formula & space group & functional & mean distance from Sc to its 12 nearest neighbours [Å] & mean distance from Y to its 12 nearest neighbours [Å] \\
\hline
Ag$_4$Hf$_4$Sc$_3$Y & Cm & r²SCAN & 3.119 & 3.150 \\